| Formula | Case | Method | Remark | log₁₀ of the desorption rate coefficient in s⁻¹ at 200 °C | log₁₀ of the desorption rate coefficient in s⁻¹ at 300 °C | log₁₀ of the desorption rate coefficient in s⁻¹ at 400 °C |
|---|---|---|---|---|---|---|
| Zn(C2H5)(hfac) on Ru(0001) | hfac: hexafluoroacetylacetonate | detailed balance with unit sticking on rev-vdW-DF2 | this method missed its lab check on binding energies | -11.6 | -6.1 | -2.3 |